Calculated properties

| crystal | symmetry | case | theory | remark | calculated energy gap [eV] |
|---|---|---|---|---|---|
| Cu3AuTe2 | I4132 | - | WC | - | 0.00 |
| HfPd2Se6 | C2/m | - | DFT (r2SCAN) | doubtful: the gap is so narrow that the bands may be crossed or inverted | 0.05 |
| Ge4 Po1 S1 Te2 | No. 42 | (001) plane strained biaxially by +2.4% | DFT (PBEsol) | doubtful: the gap is so narrow that the bands may be crossed or inverted | 0.02 |
| Ag1 La2 Pd2 | No. 65 | - | SCAN | - | 0.00 |
| CdTiWO6 | P-31c | - | DD-RSH-CAM | - | 5.00 |
| Ca6 O1 Tl2 | No. 225 | - | DFT (r2SCAN) | - | 0.00 |
| Ge2SeTe | - | sheet, +3% uniaxial strain along a shortest lattice vector | evGW0@r²SCAN | - | 1.00 |
| ordered Ba1.5Sr0.5MnO3 | No. 5 | - | hybrid DFT (HSE06) | - | 0.00 |
| ordered Ba0.5Sr0.5S0.5Te0.5 | No. 160 | - | MS1 | - | 2.12 |
| Sr4AuIn3 | Pmm2 | - | SCAN+rVV10 | - | 0.00 |
| Mn3 O6 W1 | No. 148 | - | GW (G0W0 from r²SCAN) | not the ground state | 2.12 |
| Ag1 Cu2 In2 Pd3 | No. 160 | - | optPBE-vdW | - | 0.00 |
| Cu6 Sb1 Sn1 | No. 187 | - | DFT (r2SCAN) | - | 0.00 |
| Cd5 Mg1 O6 | No. 157 | - | TASK | - | 1.48 |
| C1 Ge6 Si1 | No. 156 | (0001) plane strained biaxially by -1.2% | DFT (r2SCAN) | - | 0.00 |
| C26H16S2 | No. 13 | - | r²SCAN+D3(BJ) | - | 2.60 |